DFT results

Task: estimate the r2SCAN + SOC result for electron carriers in nevskite (BiSe) (remark: The undoped crystal's own electrons and holes change the coefficient by 10 μV/K or more up to 10²⁰ per cm³ at 300 K, up to 10²⁰ at 600 K and up to 10²⁰ at 900 K, and the second set's often at heavier doping and lower temperature too. Those values hang on the overlap, and on giving electrons and holes the same relaxation time. r2SCAN can close a real gap. HSE06 gives these bands no gap).
Answer: absolute Seebeck coefficient S(T = 900 K) at doping level N = 1e+18 cm⁻³ -54 uV/K, absolute Seebeck coefficient S(T = 900 K) at doping level N = 1e+19 cm⁻³ -56 uV/K, absolute Seebeck coefficient S(T = 900 K) at doping level N = 1e+20 cm⁻³ -73 uV/K and absolute Seebeck coefficient S(T = 900 K) at doping level N = 1e+21 cm⁻³ -62 uV/K